Computed values

Sr4SnSbO [Cmcm] by r2SCAN+rVV10 => electron occupation of the 5p subshell per antimony atom 4.9, normalized first moment of the occupied Sb 5p projected density of states about E_F -1.43 eV, electron occupation of the 2p subshell per oxygen atom 5.4, normalized first moment of the occupied O 2p projected density of states about E_F -3.28 eV
LaNiO3 [Pnma] by r2SCAN+U => net magnetic moment μ 0.20 μB/atom
Ge2P2Se6 [Pc] by r2SCAN+rVV10 => electron occupation of the 4s subshell per germanium atom 1.9, centre of gravity of the occupied Ge 4s states with respect to the top of the valence band -6.38 eV, electron occupation of the 4p subshell per germanium atom 1.9, electron occupation of the 3p subshell per phosphorus atom 3.0, electron occupation of the 4p subshell per selenium atom 4.3, centre of gravity of the occupied Se 4p states with respect to the top of the valence band -2.53 eV
K2PdP2 [Cmcm] by r2SCAN with spin–orbit coupling => r2SCAN band gap with spin-orbit coupling 1.10 eV